Calculated properties

| Formula | Symmetry | Case | Method | Remark | Result | measured |
|---|---|---|---|---|---|---|
| TaMo8 | I4/mmm | +0.5% biaxial strain in the (100) plane | SevenNet-0 (machine-learned potential) | - | volume 16.2 Å³ per atom | - |
| TaPt6Ge | P4/mmm | - | hybrid DFT (HSE06) | - | bulk modulus 248 GPa | - |
| cubic sulphur | Pm-3m | under 1.5 GPa pressure | PET-OMat-S (machine-learned potential) | - | longitudinal speed of sound in a polycrystal 6.183 km/s; transverse speed of sound in a polycrystal 2.618 km/s; elastic Debye temperature 343.0 K | S (Fddd) at ambient pressure: Debye temperature = 165 K (for 0 to 10 K) |
| hexagonal Pt6CaB2 | P6/mmm | under 3 GPa pressure | rMS-RPBEl | - | density of states within about 0.2 eV of the Fermi level 0.294 states/eV per atom | - |
| monoclinic C13H10N4O5 | C2 | - | r2SCAN+D3(BJ)-ATM | doubtful | mean electron effective mass 3.90 electron masses | - |
| orthorhombic Ni3Ti2 | Cmcm | under uniaxial strain of +1% in the [100] direction | MEAM (force field) | doubtful: it relaxed to a cell whose proportions differ from the given one's by over 8% | volume 13.1 Å³ per atom | - |
| hexagonal In6CuSb2 | P-62m | ordering with P-62m symmetry, 50% of pairs unlike | PET-OMAD-S (machine-learned potential) | - | volume 24.6 Å³ per atom | - |
| hexagonal GaRhZr | P-6m2 | - | SevenNet-l3i5 (machine-learned potential) | - | energy relative to the P-62m structure 98.92 meV/atom | - |
| Na6CuS4 | P63mc | - | DFT (PBEsol) | - | net magnetic moment 0.08 μB per atom | - |
| monoclinic BiCaTe2Br | C2/m | - | hybrid DFT (HSE06) | - | theoretical band gap 1.87 eV | - |
| orthorhombic Al6Ru2Nb | Fmmm | - | mBEEF | - | net magnetic moment 0.22 μB per atom | - |
| tetragonal ordered Sc0.25In0.25Ga0.5N | P4/mmm | - | AM05 | - | theoretical band gap 0.00 eV | - |
| cubic In3Mg | Pm-3m | - | DFT (PBEsol) | - | volume 23.9 Å³ per atom | - |
| trigonal InScTe2 | P-3m1 | - | SG4 | - | volume 29.2 Å³ per atom | - |
| monoclinic GaNaCl3Br | Cm | ordering with Cm symmetry, 50% of pairs unlike | hybrid DFT (HSE06) | doubtful: it includes the strain energy of another functional's geometry | energy relative to the P1 order -0.001 meV/atom | - |
| monoclinic Ni2PdCoSi4 | Pm | (001) plane strained biaxially by +1.5% | PET-MAD-S 1.6 (machine-learned potential) | - | volume 12.7 Å³ per atom | - |